First-principles data

crystal  symmetry  theory  average high-frequency dielectric constant  polarization-averaged long-wavelength refractive index
Mg1 Se4 Sn1 Zn2  I-42m, No. 121  PBEsol  7.833  2.799
Li2 Mg1 N2 Zn1  R3m, No. 160  LDA  5.755  2.399